DFT results

wurtzite beryllium selenide (P63mc), gallium-for-beryllium substitution (Ga_{Be}), defect formation energy minimized over growth conditions by r2SCAN with HSE06 band edges -> formation energy E_f of the defect with charge +1 for a Fermi level at the top of the valence band -0.89 eV, formation energy E_f of the defect with charge 0 for a Fermi level at the top of the valence band 2.02 eV, formation energy E_f of the defect with charge -1 for a Fermi level at the top of the valence band 5.01 eV